Formula & Symmetry & System & Theory & Remark & Result \\
\hline
N_O defect near the interface between amorphous Al$_{2}$O$_{3}$ and the amorphous InGaZnO$_{4}$ beneath it & - & at a depth of 6.5 Å in amorphous InGaZnO$_{4}$ from interface 1 & r²SCAN & one site in one model; one charge is only metastable; includes a wider rearrangement of the stack; an unsure charge correction; its depth differs with its charge; the same calculation in HSE06 missed its lab check & +5/+4 CTL referenced to the VBM of amorphous InGaZnO$_{4}$ 2.77 eV \\
the reaction AlI3* → AlI2* + I* on Al-terminated Al3Ta(110) precovered with 17.9 Ta per nm² & - & 1.4 nm² cell & rev-vdW-DF2 & this method missed its lab check on clean surfaces' barriers; further bonds break past the saddle & E$_{a}$,app (from the gas-phase reactant) -4.23 eV; difference in gas-referenced transition-state energy between the covered and clean surfaces (covered − clean) -1.90 eV \\
C & Fd-3m & N on C's site next to N on C's site, charge +1, spin 1/2, about D3d symmetry, nucleus: C with 4 C at 1.54 Å, 4.85 Å from the atom with the most spin, mean of 6 alike & DD-PBE0 on HSE06 geometries & - & ¹³C isotropic hyperfine parameter a$_{iso}$ 1.57 MHz; ¹³C anisotropic hyperfine parameter b (A∥ = a + 2b) 0.19 MHz; N↑ − N↓ in the atom's Voronoi cell 0.002 electrons \\
AsH$_{3}$/Pd(111), clean surface & - & coverage 0.95 per nm², reacted: split into As (on Pd) and 3 × H (on Pd), 3 As-H bonds opened & vdW-DF2 & the same calculation in r2SCAN+rVV10 missed its lab check; other products may be lower & adsorption energy of the reacted state relative to the gas-phase molecule (negative if exothermic) -2.74 eV \\
zircon-type HfSiO$_{4}$ & - & substitutional Pb impurity at the Si site, each chemical potential set to the energy per atom of the pure element & rev-vdW-DF2 with HSE06 band edges & not converged with the cell's size; not checked against measurements & defect formation energy at mid-gap 9.55 eV; lowest-formation-energy charge state at midgap 0.00 e \\
β-Si$_{3}$N$_{4}$ & - & substitutional P impurity at the Si site neighboring a substitutional Mg impurity at the Si site, lowest-energy structure taken separately for each charge & DD-r²SCAN & not checked against measurements & lowest principal value of the elastic dipole tensor for q = -1, E$_{F}$ = E$_{VBM}$ (positive = expansive) 6.5 eV; intermediate principal double-force moment of the defect (elastic dipole, positive = expansive), charge -1, Fermi level at the top of the valence band 10.3 eV; most positive principal value of the elastic dipole tensor for charge state -1, Fermi level pinned at the VBM (positive for an expansive defect) 14.5 eV \\
dissociation of adsorbed AlH(CH$_{3}$)$_{2}$ into adsorbed AlH(CH$_{3}$) and CH$_{3}$ on Al/Ni-terminated NiAl(110) with 1.2 1,4-diisopropyl-1,4-diazabutadiene (iPr-dad) per nm² already adsorbed & - & 1.64 nm² cell, iPr-dad: 1,4-diisopropyl-1,4-diazabutadiene & optB88-vdW//rev-vdW-DF2 & this method puts whole depositions too far uphill & surface reaction energy ΔE, each adsorbate in its own cell 0.48 eV \\
the gas-phase ligand exchange MoHCl4 + AlH3 → MoH2Cl3 + AlH2Cl & - & - & ωB97X-D3(BJ) & - & newly formed Mo–H bond distance in product 1 1.64 angstrom; MBO of the newly formed Mo–H bond in product 1 0.83; Hirshfeld charge of Mo in the first product 0.56 e; length of the newly formed Al–Cl bond in the second product 2.10 angstrom; Al–Cl Mayer bond order in the second product (new bond) 1.18; Hirshfeld charge on Al in the second product 0.52 e \\
rutile SnO$_{2}$ & - & substitutional Mo impurity at the Sn site, net magnetization 1 μB (q = +1), 2 μB (q = 0) & HSE06 & such values missed their lab check & lattice relaxation energy in charge state +1, starting from the relaxed structure of charge state 0 0.83 eV; Huang–Rhys factor S for relaxation in charge state +1 from the geometry of charge state 0 12; effective vibrational energy ħΩ of the charge +1 state along the +1/0 configuration coordinate 64 meV; lattice relaxation energy in charge state 0, starting from the relaxed structure of charge state +1 0.82 eV; Huang–Rhys factor S for relaxation in charge state 0 from the geometry of charge state +1 12; effective vibrational energy ħΩ of the charge 0 state along the +1/0 configuration coordinate 62 meV \\
Na-Ga co-doped wurtzite ZnO with 16.7% Na and 16.7% Ga on the cation sites & - & 0 GPa, one Zn$_{32}$Na$_{8}$Ga$_{8}$O$_{48}$ quasirandom supercell, lowest of the unconstrained ferroelectric switching paths found, 48 formula units & r²SCAN & not checked against measurements & ΔE$_{sw}$ (switching barrier) 42.8 meV per formula unit \\
non-crystalline In–Ga–Zn oxide with [In]:[Ga]:[Zn] = 1:3:2 & - & In atom (bonded to 6 O; 2.98 Å from the defect) at interstitial H (charge -1; as a hydroxyl; nearest metals Zn at 2.3 Å, Zn at 2.4 Å, Ga at 2.6 Å, In at 2.6 Å and In at 3.0 Å) & r²SCAN & such values missed their lab check, which had only other elements; a learned potential made the glass; metals trap two of the electrons, and in HSE06 such forms are almost never as stable as charge +1 & quadrupole coupling constant C_Q of ¹¹⁵In -113 MHz; asymmetry parameter η of the electric field gradient tensor 0.44 \\
H-terminated Si(100)-(2×1) (one H per dimer atom) & - & etch step (*Si)2(*SiH)SiI + HI(g) → (*Si)(*SiH)SiI2 + *SiH (HI breaking the Si-Si back bond), simulation box with 1.18 nm² in-plane area & r²SCAN+rVV10 & - & change in outward dipole moment per cell from the initial surface to the transition state -0.38 e Å; Hirshfeld charge on the reacting I atom at the transition state -0.16 e; Hirshfeld charge on the reacting H atom at the transition state -0.04 e; change in outward dipole moment per cell from the initial surface to the adsorbed products -0.26 e Å \\
ordered In$_{0.5}$Al$_{0.5}$P & P-4m2, #115 & substitutional Ag impurity at the In site & DD-RSH-CAM & - & r$_{min}$(Ag–P), charge state q = -2 2.50 angstrom; Ag dopant offset from the lattice site at q = -2 0.02 angstrom \\
Cu & Fm-3m, #225 & substitutional Mg-Mg pair on Cu sites, 2.71 Å pair in a 108-site cell, parent sites 2.53 Å apart, 4 host atoms common to both first shells & r²SCAN & this method missed its lab check on indium's pairs in Cu and Ag & binding energy E$_{b}$ (positive values indicate an attractive interaction) -0.150 eV \\
the reaction N2H4* → 2 NH2* on Ir(211) precovered with 1.6 acac per nm² & - & 1.82 nm² cell, acac: acetylacetonate & harmonic transition-state theory on RPBE//rev-vdW-DF2 & the layer has a lower arrangement that the search missed; the layer rearranges into a higher form than its reference, and a lower one may exist; the search may have missed a lower arrangement of the layer; any barrier to entering the layer is left out & log10(reaction probability per collision from the gas) at 300 °C, site blocking by the layer ignored 0.0 \\
gas-phase protolysis NiCp(NO) + N$_{2}$H$_{4}$ → Ni(NH$_{2}$NH)(NO) + CpH & - & - & transition-state theory with Eckart tunneling on r²SCAN-D4//ωB97X-D3(BJ) & the same calculation in ωB97M-V missed its lab check on rates; spin-contaminated & log₁₀ of the second-order rate constant (cm³ molecule⁻¹ s⁻¹) in the infinite-pressure limit at 100 °C -29.8; log₁₀ of the second-order rate constant (cm³ molecule⁻¹ s⁻¹) in the infinite-pressure limit at 200 °C -26.2; log₁₀ of the second-order rate constant (cm³ molecule⁻¹ s⁻¹) in the infinite-pressure limit at 300 °C -23.8; log₁₀ of the second-order rate constant (cm³ molecule⁻¹ s⁻¹) in the infinite-pressure limit at 400 °C -22.2 \\